Simulation summary

## Mg₂SmH₇ (P4₁2₁2)
derived from HSE06+D3, and from the Bethe-Salpeter equation (on r²SCAN's bands, from G0W0's gap), with any spin-orbit correction results
spin-orbit-corrected transition energy of the lowest dipole-allowed exciton: 4.10 eV

## Fe₃Li₂F₈ (P1̄)
r²SCAN+U results
ΔEf: -2.71 eV/atom

## Ni₅Sc (F4̄3m)
r²SCAN results
calculated electronic band gap: 0.00 eV

## ZrAsTe (Immm)
Boltzmann equation in r²SCAN+rVV10 results
remark: without scattering by electrons; metallic, and in good metals electrons carry most of the heat; the lattice part leaves out scattering by electrons, so may be too high
ratio of maximum to minimum directional lattice thermal conductivity at 300 K from the Boltzmann transport equation with the r2SCAN functional: 2.08
lattice thermal conductivity along the least conductive direction at 300 K (BTE, r2SCAN): 7.35 W/m·K
BTE-calculated mean phonon thermal conductivity κph at 300 K using the r²SCAN functional: 10.46 W/m·K

## Sc2HfO5 (Cmcm)
r²SCAN results
static dielectric constant κ: 12.9

## Y₄GeTe₃ (R3̄m)
r²SCAN results
volume: 28.6 Å^3/atom

## Zn₂Au₃Ba (P6/mmm)
r²SCAN results
shear modulus of elasticity: 27 GPa
Young's modulus: 73 GPa

## GdCo3B2 (P6/mmm)
r²SCAN results
remark: the magnetic order is undecided
magnetic moment: 0.00 Bohr magnetons per atom
lab value: saturation moment per atom 1.15 μB